Within PBE+D4, Zn3SSeTe (P3m1) (remark: doubtful: it includes the strain energy of another functional's geometry) is found to have a formation energy of -0.6 eV per atom.
rhombohedral ScLaBiFeO6 (R3) was studied in DFT (PBEsol), where its formation energy equals -2.4 eV per atom.
tetragonal WSe3 (P4/ncc) was studied in TPSS (remark: doubtful: it includes the strain energy of another functional's geometry), where its formation energy equals 0.0 eV per atom.
Sr2GaVO6 (Fm-3m) was studied in DFT (PBEsol), where its formation energy equals -2.7 eV per atom.
tetragonal SrCaNb2O6 (P4/mmm) was studied in DFT (PBE) (remark: doubtful: it includes the strain energy of another functional's geometry), where its formation energy equals -2.8 eV per atom.
Within DFT (PBEsol), H2TaNbO6 (R3) (remark: doubtful: it includes the strain energy of another functional's geometry) is found to have a formation energy of -2.1 eV per atom.
Within MACE-MPA-0 (machine-learned potential), cubic La3Au3As4 (I-43d) is found to have a formation energy of -0.9 eV per atom.
orthorhombic CrFePtNi (Pmm2) was studied in DFT (PBEsol), where its formation energy equals -0.1 eV per atom.
orthorhombic CoPt2Ni (Cmmm) was studied in DFT-LDA (remark: doubtful: it includes the strain energy of another functional's geometry), where its formation energy equals -0.1 eV per atom.
Within DFT-LDA, orthorhombic In2GaAlN4 (Ama2) (remark: doubtful: it includes the strain energy of another functional's geometry) is found to have a formation energy of -0.8 eV per atom.
Within r2SCAN meta-GGA, orthorhombic Y2Mn2AlSb (Amm2) (remark: doubtful) is found to have a formation energy of -0.5 eV per atom.
Within DFT (PBE), monoclinic C2GeSi5 (Cm) is found to have a formation energy of 0.4 eV per atom.
Within MS2, HfZrNbN3 (Imm2) (remark: doubtful: it includes the strain energy of another functional's geometry) is found to have a formation energy of -1.6 eV per atom.
Within DFT-LDA, tetragonal Hf2ZrTiS8 (P-42m) is found to have a formation energy of -1.4 eV per atom.
TaWCN (P3m1) was studied in PET-OMAD-S (machine-learned potential), where its formation energy equals -0.5 eV per atom.
Within BLYP, orthorhombic MnFe2Ni9 (Cmmm) (remark: doubtful: it includes the strain energy of another functional's geometry) is found to have a formation energy of -0.1 eV per atom.
Within DFT (PBE), orthorhombic VCrC (P21212) is found to have a formation energy of -0.3 eV per atom.
monoclinic Mn2Fe3 (C2/m) was studied in DFT (PBEsol) (remark: doubtful: it includes the strain energy of another functional's geometry), where its formation energy equals 0.1 eV per atom.
Within rev-vdW-DF2, trigonal Mo4SeS (P3m1) is found to have a formation energy of 0.1 eV per atom.
orthorhombic In8P3As5 (Amm2) was studied in r2SCAN meta-GGA, where its formation energy equals -0.4 eV per atom.
Within TPSS, hexagonal WSeTe (P63mc) (remark: doubtful: it includes the strain energy of another functional's geometry) is found to have a formation energy of -0.3 eV per atom.
Within PET-OMat-S (machine-learned potential), monoclinic SiAl6 (C2/m) is found to have a formation energy of 0.1 eV per atom.
Within DFT-LDA, tetragonal LiInO2 (P41212) (remark: doubtful: it includes the strain energy of another functional's geometry) is found to have a formation energy of -1.9 eV per atom.
CaSrZr2O6 (Amm2) was studied in DFT (PBE), where its formation energy equals -3.2 eV per atom.
Within rev-vdW-DF2, trigonal HfPdTe4 (P-3m1) is found to have a formation energy of -0.5 eV per atom.
Within DFT (PBE), tetragonal Ba3Hf3Al2C2 (P-4m2) is found to have a formation energy of 0.3 eV per atom.
Ti3AlGe (Pm-3m) was studied in DFT (PBEsol), where its formation energy equals 0.2 eV per atom.
trigonal InGaNAs (P3m1) was studied in r2SCAN meta-GGA (remark: doubtful: it includes the strain energy of another functional's geometry), where its formation energy equals -0.1 eV per atom.
ReSSe (R3m) was studied in PBE+D3(BJ), where its formation energy equals -0.3 eV per atom.
Within DFT (PBEsol), orthorhombic TaVO4 (Pmmm) is found to have a formation energy of -2.6 eV per atom.
hexagonal ZrNi2Sb (P63/mmc) was studied in DFT-LDA (remark: doubtful: it includes the strain energy of another functional's geometry), where its formation energy equals -0.6 eV per atom.
Within DFT-LDA, hexagonal Pt2Ge (P63/mmc) (remark: doubtful: it includes the strain energy of another functional's geometry) is found to have a formation energy of -0.2 eV per atom.